Simulation summary

Q: What does HSE06 on r²SCAN geometries give for an O atom (bonded to 2 Ga and 1 Zn; 2.71 Å from the defect) at an O vacancy holding one H (charge +1; as H on metal; the missing O was bonded to 2 Ga and 2 Zn; nearest metals Zn at 1.6 Å, Zn at 1.9 Å, Ga at 3.1 Å, Zn at 3.1 Å and Ga at 3.2 Å) in a-GaZnO (Ga:Zn = 1:1) (remark: such values missed their lab check; a learned potential made the glass; includes a lasting rearrangement of the glass)?
A: The quadrupole coupling C_Q of ¹⁷O is 5.73 MHz.

Task: estimate the transition-state theory on rev-vdW-DF2//r²SCAN+rVV10 result for the reaction OH* + BuSH → SBu* + H2O (BuSH = butanethiol) on (0001) surface of wurtzite CoO bearing 5.7 bridging OH groups per square nanometre, representing cobalt native oxide (at a gas pressure of 10 Pa, in a 1.40 nm² simulation cell) (remark: this method missed its lab check on sticking probabilities; includes a rearrangement of the surface; this method nearly closes the oxide's gap).
Answer: Arrhenius activation energy of the reaction from the adsorbed state (250 °C) 0.14 eV and log10 of the rate constant of the reaction from the adsorbed state in s⁻¹ (250 °C) 11.2

Q: What does rev-vdW-DF2 give for the NiO/Ni(111) adsorption system?
A: The shortest bond from adsorbate Ni to surface Ni is 2.27 Å, the shortest bond from adsorbate O to surface Ni is 1.89 Å and the Ni-O bond length within the adsorbate is 1.89 Å.

Q: What does r²SCAN+rVV10 give for a Cl atom (bonded to Mo, and to Ir of the surface; Cl-Mo 2.42 Å, Cl-surface Ir 2.44 Å) of intact adsorbed MoO2Cl2 on bare Ir(111) (coverage 0.98 per nm²) (remark: partly dissociated, with a bond stretched by over 18%; at best metastable, as a reacted form is lower)?
A: The height above the adsorbate-free surface's top heavy atom is 2.5 Å.

Q: What does LAK on r²SCAN geometries give for an In atom (bonded to 5 O; 3.31 Å from the defect) at an O vacancy holding one H (charge +1; as H on metal; the missing O was bonded to 3 In and 1 Zn; nearest metals In at 2.1 Å, In at 2.2 Å, Zn at 2.4 Å, In at 2.8 Å and In at 3.4 Å) in non-crystalline In–Ga–Zn oxide with [In]:[Ga]:[Zn] = 10:1:1 (remark: such values missed their lab check, which had only other elements; a learned potential made the glass)?
A: The quadrupole coupling C_Q of ¹¹⁵In is 300 MHz.

Task: estimate the optB88-vdW//r²SCAN+rVV10 result for the reaction [C5H7O2]* + Ru(tmm)(CO)3 → [C5H7O2]Ru(tmm)(CO)2* + CO (Ru(tmm)(CO)3 = tricarbonyl(trimethylenemethane)ruthenium) at a full inhibitor layer of acetylacetone (enol) (bound by Hacac + OH* → C5H7O2* + H2O; 2.8 per nm²) on Cu2O(100) with 5.6 bridging OH per nm² (a model of copper's native oxide) (1.43 nm² cell) (remark: not checked against measurements; an unconfirmed saddle).
Answer: transition-state energy (relative to the separated reactants) 1.59 eV and activation barrier (from the adsorbed state) 2.15 eV

Task: estimate the r²SCAN-D4//ωB97X-D3(BJ) result for gas-phase negative ion formation via e⁻ + IrS3 → IrS2 + S⁻ (remark: not checked against measurements).
Answer: thermochemical threshold energy at 0 K 2.08 eV

Q: What does rev-vdW-DF2 with spin-orbit coupling give for single-layer PtSe2 stacked on single-layer GaSe in the parallel AbbA BcA arrangement (registry given bottom first, anions in caps, strained to a shared lattice constant a) (remark: not checked against measurements)?
A: The valence band maximum relative to the vacuum above (at 0.25 of the way from Γ to K) is -5.578 eV, the share of the valence band maximum on layer 1 from the bottom is 30 %, the share of the valence band maximum on layer 2 from the bottom is 70 %, the conduction band minimum relative to the vacuum above (at 0.48 of the way from Γ to M) is -4.563 eV, the share of the conduction band minimum on layer 1 from the bottom is 7 % and the share of the conduction band minimum on layer 2 from the bottom is 93 %.

Task: estimate the PBE0-D3(BJ) on a saddle from the learned potential OrbMol-v2 result for the gas-phase protolysis Ru(CH3)Cp(CO)2 + HCl → RuCpCl(CO)2 + CH4 (remark: not checked against measurements; DFT didn't confirm this saddle).
Answer: transition-state electronic energy relative to the separated reactants (singlet path, step 2 of 2) 66.3 kJ/mol

Task: estimate the RPBE on rescaled r²SCAN geometries result for a free-standing (111) slab, 0.69 nm thick, of TiAl (titanium monoaluminide) in P4/mmm (3 atomic monolayers, 4-atom cell indexing) (remark: not checked against measurements).
Answer: excess energy over the bulk crystal (0 K) 0.458 eV/atom and excess energy per nominal surface area (0 K) 1.55 J/m²

Q: What does RPBE give for SiO2 (silicon(IV) oxide) in P3121 (α-quartz polymorph, unconfined uniaxial compression parallel to [10-10])?
A: The true compressive stress (at 0.8% compressive strain) is 0.71 GPa, the true compressive stress (at 2% compressive strain) is 1.65 GPa, the true compressive stress (at 4% compressive strain) is 3.33 GPa, the true compressive stress (at 6% compressive strain) is 5.09 GPa, the true compressive stress (at 8% compressive strain) is 6.91 GPa and the true compressive stress (at 10% compressive strain) is 8.83 GPa.

Task: estimate the LAK on r²SCAN geometries result for an O atom (bonded to 2 In and 2 Ga at 1.95 to 2.65 Å) in a-InGaO (In:Ga = 1:1) (quenched sample no. 1, free of defects) (remark: such values missed their lab check; a learned potential made the glass).
Answer: quadrupole coupling C_Q of ¹⁷O 3.16 MHz